Simulation summary

We ran the Bethe-Salpeter equation for an X-ray absorption spectrum (on r2SCAN's bands) on (BF3)(PF3) (P213) (element: P) and found that its P K-edge XANES first-peak cross section (BSE) is 1.28 Mb.
We ran the Bethe-Salpeter equation for an X-ray absorption spectrum (on r2SCAN's bands) on PF3·2HF (P1) and found that its P K-edge XANES first-peak cross section (BSE) is 1.24 Mb.
We ran the Bethe-Salpeter equation for an X-ray absorption spectrum (on r2SCAN's bands) on PH$_2$F$_3$ (Imm2, #44) and found that its P K-edge XANES first-peak cross section (BSE) is 0.51 Mb.
We ran the Bethe-Salpeter equation for an X-ray absorption spectrum (on r2SCAN's bands) on PF$_3$ (I$\bar{4}$3d, #220) (element: P) and found that its P K-edge XANES first-peak cross section (BSE) is 1.27 Mb.